r²SCAN gives ZrZnIn (P63/mmc) a density of states at the Fermi level of 0.33 per eV per atom.
r²SCAN predicts that tetragonal Ta₃Mo₂Au (P4/mmm) has a density of states at the Fermi level of 0.95 per eV per atom.
r²SCAN predicts that orthorhombic Hf₂RhIrGe₂ (Pmc2₁) has a density of states at the Fermi level of 0.62 per eV per atom.
r²SCAN predicts that tetragonal Pr₆Fe₁₃Zn (I4/mcm) has a density of states at the Fermi level of 0.89 per eV per atom.